Simulation summary

| Compound | Symmetry | System | Theory | Remark | Electronic density of states near the Fermi level (within about 0.2 eV) [states/eV per atom] |
|---|---|---|---|---|---|
| C49 Si2Zr(001) | - | thickness t = 3.7 Å | r2SCAN+rVV10 | doubtful | 0.520 |
| BaCaGa4P4 | P-3m1 | - | revPBE | - | 0.041 |